Calculated properties

SnZn3Co2MgSi [P3m1], periodic 1/1 multilayer | vdW-DF2 | density of states within about 0.4 eV of the Fermi level: 0.412 states/eV per atom
VFePt2 [P4/mmm] | TPSS (remark: doubtful: the run may have ended in a false, metastable or unconverged electronic or spin state) | density of states within about 0.4 eV of the Fermi level: 1.133 states/eV per atom | spin polarisation near the Fermi level: 31.46 % | largest spin moment on one atom: 0.515 μB
AuCuAgI2Br2 [C2], periodic 1/1 multilayer | GFN1-xTB (tight binding) (remark: doubtful: it relaxed to a cell whose proportions differ from the given one's by over 8%) | density of states within about 0.4 eV of the Fermi level: 1.480 states/eV per atom
LuScNi2Al4 [Amm2], 1 + 1 superlattice | PBEsol | density of states within about 0.4 eV of the Fermi level: 0.447 states/eV per atom